Computed values

## asymmetric 52.2° Σ75 (3 -4 0)/(2 -11 10) grain boundary of CsCl-type RuAl with interstitial oxygen, site ranked 2 of 127 from the most stable by a learned potential, 0.75 solute atoms per nm²
r²SCAN results
remark: not checked against measurements; it moved off that site as it relaxed
segregation energy from its most stable site in bulk RuAl (negative if bound): -1.89 eV

## a-In–Ga–Zn–O with cation ratio In:Ga:Zn = 2:1:1, In atom (bonded to 6 O; to 5 O without the defect; 2.62 Å from the defect) at interstitial H (charge -1; as a hydroxyl; nearest metals In at 2.4 Å, In at 2.6 Å, Zn at 2.6 Å, In at 2.6 Å and In at 3.3 Å)
r²SCAN results
remark: such values missed their lab check, which had only other elements; a learned potential made the glass; it may ionize in a larger cell; metals trap two of the electrons, and in HSE06 such forms are almost never as stable as charge +1
quadrupole coupling C_Q of ¹¹⁵In: -121 MHz
field-gradient asymmetry η: 0.75

## the reaction CH2CCH* → CH2C* + CH* on Ru(0001)
harmonic transition-state theory on optB88-vdW//rev-vdW-DF2 results
remark: the same calculation in rev-vdW-DF2 missed its lab check on barriers
log10 of the forward rate constant in s⁻¹ (200 °C): 5.0
log10 of the forward rate constant in s⁻¹ (300 °C): 6.4
log10 of the forward rate constant in s⁻¹ (400 °C): 7.4
log10 of the backward rate constant in s⁻¹ (300 °C, per site at unit coverages): 1.5

## pristine (010) facet of Pnma NiSi (smallest lattice constant b), N atom (bonded to 2 C and Si) of intact adsorbed SiH2(NMe2)2, coverage 0.89 per nm²
r2SCAN ΔSCF on r2SCAN+rVV10 geometries results
remark: its lab check passed, but had no case like this; the thin slab distorts; the surface is metastable, as it has a lower form; the hole is probably overscreened in this small cell
core-level N 1s binding energy (from the Fermi level, calibrated to one measured line): 399.16 eV